Calculated properties

Crystal; System; Functional; Remark; Formation energy E_f with respect to gaseous H2 [eV]
H_ad on acac/Rh(211) with an acac areal density of 1.7 nm⁻²; 1.78 nm² cell, acac: acetylacetonate; rev-vdW-DF2; this method missed its lab check on clean surfaces; -0.57